## brownmillerite Sr$_{2}$In$_{2}$O$_{5}$, potassium atom occupying a strontium lattice site, 25% K doping
r2SCAN meta-GGA results
net μ$_{spin}$ per cell: 1 μ_B
highest spin magnetic moment among all atomic sites: 0.271 μ_B

## RhNiCuGa (110) (F$\bar{4}$3m), slab thickness = 4.1 Å
r2SCAN meta-GGA results
surface energy γ: 1.85 J/m²

## CoPt$_{5}$ (10$\bar{1}$0) (P$\bar{6}$2m), slab thickness = 4.1 Å
HISS results
net spin moment: 0.93 Bohr magnetons per atom

## PuSe (Fm-3m), Hf substituting for Pu, 1 in 16
HSE06 hybrid DFT results
net μ$_{spin}$ per cell: 82.24 μ_B
highest spin magnetic moment among all atomic sites: 5.003 μ_B

## TaIr$_{3}$ (0001) (R$\bar{3}$m), slab thickness = 4.5 Å
MS1 results
density of states N(E) averaged over approximately E$_{F}$ ± 0.2 eV: 1.210 states/eV per atom

## LiAuS$_{2}$ (C2/m)
DFT-LDA results
atomic volume: 18.1 A^3/atom

## bixbyite diindium trioxide
MVS results
computed widest gap in the density of states around E$_{F}$: 2.114 eV
computed E$_{LUMO}$ − E$_{HOMO}$: 2.114 eV
observed: band gap = 2.89 eV

## Sc5Ga3 (C2/m), Y substituting for Sc (site 3 of 4), 1 in 20
HSE06 hybrid DFT results
density of states N(E) averaged over approximately E$_{F}$ ± 0.4 eV: 0.539 states/eV per atom